DFT results

Compound; System; Method; Remark; E_surf (mean of both faces, relative to the crystal and free H2O at 0 K) [J/m2]
a free-standing (112) film of 8 cation layers cut from tetragonal (P42/nmc) Hf0.5Zr0.5O2; indexed on a 3.6 × 3.6 × 5.2 Å cell, Hf and Zr in alternate planes, with 2 H2O taken up on each face per 37 Å² cell; one-shot HSE06 on r²SCAN+rVV10 orbitals and geometries; "the same calculation in r2SCAN+rVV10 missed its lab check; it may have no barrier to the lower form; only metastable"; 0.16